- uncovered (111) face of CoSi2 with a terminal silicon–cobalt–silicon trilayer, surface Co atom (bonded to 7 Si, and to Cl of the adsorbate; 0.5 Å below the adsorbate-free surface's top heavy atom) beside reacted InCl3 (split into Cl2In (on Co and Si) and Cl (on Co and Si)), at a coverage of 0.91/nm²: r²SCAN+rVV10 (remark: other products may be lower) shortest bond length Co-Si 2.28 Å, longest bond length Co-Si 2.37 Å, bond length Co-Cl (to the adsorbate) 2.40 Å